Calculated properties

Compound, Space group, Functional, Result
ScIr4ZnGa2, "P4/mmm, no. 123", r²SCAN, Ir quadrupolar coupling constant C_Q (absolute value) 65.7 MHz; highest Ir NQR frequency 33.1 MHz
NiIrGe2, "Pmc2_1, no. 26", r²SCAN, Ir quadrupolar coupling constant C_Q (absolute value) 267 MHz; highest Ir NQR frequency 147 MHz
SrIrGa4, "Cmcm, no. 63", r²SCAN, Ir quadrupolar coupling constant C_Q (absolute value) 173 MHz; highest Ir NQR frequency 89.3 MHz
La2RuAuIn, P21/m, r²SCAN, Au quadrupolar coupling constant C_Q (absolute value) 273 MHz; highest Au NQR frequency 156 MHz
CaAu2Zn3, "P6/mmm, no. 191", r²SCAN, Au quadrupolar coupling constant C_Q (absolute value) 136 MHz; highest Au NQR frequency 67.9 MHz
NaAuPo, "Pnma, no. 62", r²SCAN+rVV10, Au quadrupolar coupling constant C_Q (absolute value) 465 MHz; highest Au NQR frequency 240 MHz
Sr8ZnIn2, "C2/m, no. 12", r²SCAN, In quadrupolar coupling constant C_Q (absolute value) 153 MHz; highest In NQR frequency 24.5 MHz
MgIrCu, "Imma, no. 74", r²SCAN, Ir quadrupolar coupling constant C_Q (absolute value) 526 MHz; highest Ir NQR frequency 263 MHz
BaIrIn5, "P4/mmm, no. 123", r²SCAN, Ir quadrupolar coupling constant C_Q (absolute value) 31.4 MHz; highest Ir NQR frequency 15.7 MHz
NbVNi14, P4/mmm, r²SCAN, V quadrupolar coupling constant C_Q (absolute value) 0.201 MHz; highest V NQR frequency 0.040 MHz
Cs2HgBe2I6, "P-1, no. 2", r²SCAN+rVV10, Hg quadrupolar coupling constant C_Q (absolute value) 64.0 MHz; highest Hg NQR frequency 33.7 MHz
Ti4NiAu, "P4/mmm, no. 123", r²SCAN, Au quadrupolar coupling constant C_Q (absolute value) 230 MHz; highest Au NQR frequency 115 MHz